Calculated properties

SrCuGa2Sn (Imm2) / r2SCAN / cell volume per atom: 21 Å³ per atom
CuCoHf2Ge2 (P3m1) / PBEsol / incompressibility: 159 GPa
Li4CuNBrCl (Imm2), +1% biaxial strain in the (010) plane / r²SCAN+D4 / average high-frequency dielectric constant: 3.998 / long-wavelength refractive index n∞ averaged over polarisation directions: 2.000
Zr2NbC (Cmcm), +3% equibiaxial strain in (010) / HSE06 (remark: without LO-TO splitting) / highest Γ-point phonon frequency: 478 cm-1